formula & symmetry & case & theory & remark & result \\
\hline
AlN(0001) with 0.75 ML NH$_{2}$ + 0.25 ML NH$_{3}$ on the surface Al atoms & - & trimethoxy(propyl)silane adsorbed, 10 Pa gas pressure, 1.00 nm² cell & transition-state theory on ωB97M-V//r2SCAN+rVV10 & not checked against measurements; the polar slab has an unscreened field & log₁₀ of the equilibrium fractional surface coverage of the undissociated molecule at 250 °C, reactions excluded -6.2 \\
InP (F-43m) with Se on 3.12% of the P sites (6.1×10²⁰ cm⁻³) & - & periodic array of neutral dopants, at the undoped r2SCAN+rVV10 lattice, no spin-orbit coupling & HSE06 on r2SCAN geometries & not checked against measurements & n/N$_{D}$ 1; calculated band gap of the pristine host 1.393 eV \\
the gas-phase reaction BF3 → BF2 + F & - & - & a collision-limit estimate on r2SCAN-D4//PBE0-D3(BJ) with Lindemann falloff & not checked against measurements & log10 of the upper-bound first-order rate constant (s⁻¹) at 300 °C under 100 Pa of N$_{2}$ -49.3 \\
gaseous IrBr3 & - & name: iridium tribromide & ωB97M-V//ωB97X-D3(BJ) & - & ground state multiplicity M 3 \\
gallium- and lutetium-codoped wurtzite AlN, with 16.7% and 16.7% of cation sites occupied, respectively & - & zero external stress, random alloy modelled by one Al$_{32}$Ga$_{8}$Lu$_{8}$N$_{48}$ SQS & PBEsol & not checked against measurements & unit-cell parameter a 3.224 Å; unit-cell edge c 5.095 Å \\
C & Fd-3m & Cl on C's site & r²SCAN & the spin is unsure & Cl local moment for q = 0 (PAW sphere) 0.15 Bohr magnetons; Cl local moment for q = -1 (PAW sphere) 0.30 Bohr magnetons; Cl local moment for q = -2 (PAW sphere) 0.18 Bohr magnetons \\
zinc blende AlN with Zr on 12.5% of the cation sites and compensating vacancies on 4.17% of the cation sites & - & stress-free, one quasi-random Al40Zr6N48 cell & r2SCAN+rVV10 & - & average Bader charge of Al 2.49 e; average Bader charge of Zr 2.31 e; average Bader charge of N -2.36 e \\
an isolated pair of neutral Ir and Pb atoms & - & lowest electronic state found, spin-unrestricted & scalar-relativistic r2SCAN & - & ⟨S²⟩ at 0.45 Å 1.75; ⟨S²⟩ at 0.5 Å 0.75; ⟨S²⟩ at 0.6 Å 0.76; ⟨S²⟩ at 0.7 Å 0.76; ⟨S²⟩ at 0.8 Å 0.76; ⟨S²⟩ at 0.9 Å 0.76 \\
1 ML H(fcc)/Ru(0001) & - & reaction MoCl5 → MoCl4* + Cl*, simulation cell cross-section 1.01 nm² & r2SCAN+rVV10 & - & atoms-in-molecules (AIM) charge of the reacting Ru atom at the transition state 0.24 e; atoms-in-molecules (AIM) charge of the reacting Mo atom at the transition state 1.90 e; atoms-in-molecules (AIM) charge of the reacting Cl atom at the transition state -0.48 e \\
gaseous IrF2 & - & name: iridium difluoride & ωB97X-D3(BJ) & - & zero-point energy 0.107 eV \\
Cl-adsorbed Cu(100) (θ = 7.9 Cl/nm², initially adsorbate-free surface) & - & 1.01 nm^2 surface supercell & r2SCAN+rVV10 & from a provisional projection & average Cl–Cu ICOHP of added Cl bonded to 4 Cu -1.00 eV; mean Cl-Cu bond order (ICOBI) for added Cl bonded to 4 Cu 0.13 \\
aqueous equilibrium [PbCl3]⁻ + Cl⁻ + H2O ⇌ [PbCl4(H2O)]²⁻ & - & - & DLPNO-CCSD(T)/CBS//B3LYP-D4 plus ωB97M-V/SMD solvation with no outer waters & the same calculation in ωB97M-V/SMD missed its lab check; the method's mean absolute error on like measurements is 9.5 log units & binding constant expressed as log10 K at 25 °C -5.0 \\
cesium & P6$_{3}$/mmc & geometry optimized at the r²SCAN level & LAK & - & ρ₀λ product along a (constant mean free path approximation) 32.0 ×10⁻¹⁶ Ω m²; resistivity–mean free path product for transport along c, constant-λ approximation 31.7 ×10⁻¹⁶ Ω m²; ratio λ/⟨σ⟩ of mean free path to direction-averaged conductivity (constant λ) 31.9 ×10⁻¹⁶ Ω m² \\
amorphous InGaZnO4 & - & O atom (neighbours Ga at 1.81 Å (which has 4 O), In at 2.17 Å (5 O), In at 2.21 Å (6 O); 3.6 Å from the defect) at an O vacancy holding one H (charge 0; as H on metal; the missing O was bonded to 2 In, 1 Ga and 1 Zn; nearest metals In at 1.9 Å, In at 2.1 Å, Zn at 2.2 Å, Ga at 3.3 Å and Ga at 3.4 Å) & r²SCAN & a learned potential made the glass; it may ionize in a larger cell; this form is never the stable one in HSE06 & s-orbital spin population in the atom's PAW sphere 0.007 electrons; p-projected spin density integrated over the atomic PAW sphere 0.055 electrons \\
zinc-blende ZnS & - & P$_{\mathrm{S}}$, lowest-energy configuration for each charge state & HSE06 & not checked against measurements & ΔE$_{f}$ (q = 0) at a hydrostatic volume change ΔV/V$_{0}$ = -1.5% 24 meV; ΔE$_{f}$ (q = 0) at a hydrostatic volume change ΔV/V$_{0}$ = +1.5% -25 meV; E$_{f}$(ε) − E$_{f}$(0) for charge state q = 0, biaxial strain ε = -2% in the (001) plane, most favorable orientation -28 meV; E$_{f}$(ε) − E$_{f}$(0) for charge state q = 0, biaxial strain ε = +2% in the (001) plane, most favorable orientation -77 meV; formation enthalpy change of the defect in charge state 0 with uniaxial loading along [110] to -1% strain, preferred orientation -22 meV; formation enthalpy change of the defect in charge state 0 with uniaxial loading along [110] to +1% strain, preferred orientation -20 meV \\
alpha-Al2O3 & R-3c & vacancy of O next to a vacancy of O, charge -2, atom: Al with 3 O at 1.92 to 2.16 Å and 1 Al at 2.40 Å, 1.3 Å from the defect & HSE06 ΔSCF on r2SCAN geometries & such values missed their lab check, which had only other elements & Al 2p XPS chemical shift relative to the defect-free host -3.19 eV \\